Computed values

TiNiGe [P-62m]; r²SCAN; volume: 14 Å³ per atom